| Crystal | Case | Functional | Remark | Result |
|---|---|---|---|---|
| aqueous equilibrium [Ge(C4H4O6)(OH)3(H2O)]⁻ ⇌ [Ge(C4H3O6)(OH)3]²⁻ + H2O + H⁺ | ligand, in any protonation state: L-tartrate | PBE0-D3(BJ)/SMD//B3LYP-D4 with no outer waters and a literature proton hydration energy | the same calculation in ωB97M-V/SMD missed its lab check; the method's mean absolute error on like measurements is 4.1 log units | acid ionization constant (pK_a) at 25 °C 1.8 |
| acid–base equilibrium [Cu(NH3)(H2O)4]²⁺ ⇌ H⁺ + [Cu(NH3)(OH)(H2O)3]⁺ in aqueous medium | - | ωB97M-V/C-PCM//B3LYP-D4 with no outer waters and a literature proton hydration energy | the same calculation in ωB97M-V/SMD missed its lab check | acid ionization constant (pK_a) at 25 °C 1.9 |
| the aqueous equilibrium [Pb(NH3)2(H2O)2]²⁺ + H2O ⇌ [Pb(NH3)2(OH)(H2O)2]⁺ + H⁺ | - | ωB97M-V/SMD//B3LYP-D4 with 12 explicit outer waters | this method missed its lab check; the method's mean absolute error on like measurements is 1.6 log units | acid ionization constant (pK_a) at 25 °C 6.1; standard Gibbs energy of reaction (Δ_rG°) at 25 °C 34.7 kJ/mol |
| the aqueous equilibrium [Au(NH3)(H2O)3]³⁺ ⇌ [Au(NH3)(OH)(H2O)2]²⁺ + H⁺ | - | DLPNO-CCSD(T)/CBS//B3LYP-D4 plus ωB97M-V/SMD solvation with no outer waters and a literature proton hydration energy | the same calculation in ωB97M-V/SMD missed its lab check; the method's mean absolute error on like measurements is 4.4 log units | acid ionization constant (pK_a) at 25 °C -17.2 |
| the aqueous equilibrium C9H8NO⁺ ⇌ C9H7NO + H⁺ | ligand, in any protonation state: 8-hydroxyquinolinate | DLPNO-CCSD(T)/CBS//B3LYP-D4 plus ωB97M-V/SMD solvation with no outer waters and a literature proton hydration energy | the same calculation in ωB97M-V/SMD missed its lab check; the method's mean absolute error on like measurements is 3.2 log units | acid ionization constant (pK_a) at 25 °C 2.6 |
| the aqueous equilibrium [Ta(C6H4O2)(OH)3(H2O)] ⇌ [TaO(C6H4O2)(OH)2(H2O)]⁻ + H⁺ | ligand, in any protonation state: catecholate | r²SCAN-D4/SMD//B3LYP-D4 with 12 explicit outer waters | the same calculation in ωB97M-V/SMD missed its lab check; the method's mean absolute error on like measurements is 2.6 log units | acid ionization constant (pK_a) at 25 °C 4.3 |
| aqueous deprotonation step [MoO3(C2H3O2)(H2O)]⁻ → [MoO3(C2H3O2)(OH)]²⁻ + H⁺ | ligand, in any protonation state: acetate | r²SCAN-D4/SMD//B3LYP-D4 with 12 explicit outer waters | the same calculation in ωB97M-V/SMD missed its lab check; the method's mean absolute error on like measurements is 2.6 log units; a species often fell apart among outer waters | acid ionization constant (pK_a) at 25 °C 4.5 |